A surface Hf atom (bonded to 6 O, and to N of the adsorbate; 1.8 Å below the adsorbate-free surface's top heavy atom; one of 2 alike) beside the adsorbed product of the step O-Zr(NMe2)3* + H2O → O-Zr(NMe2)2(OH)* + HNMe2 (earlier: Zr(NMe2)4 binds at O-H and loses NMe2 as HNMe2) on hydroxylated monoclinic HfO2(-111), with 2.3 terminal OH and 2.3 bridging OH per nm² (coverage 0.76 per nm²) was studied in r2SCAN ΔSCF on r2SCAN+rVV10 geometries (remark: its lab check passed, but had no case like this; its calibration, in a metal, may not carry over; the product may have lower forms; less sure for a transition metal in a compound), where its Hf 4f7/2 core ionization energy (relative to the vacuum level of the surface with no adsorbate, calibrated using one experimental peak) equals 21.33 eV.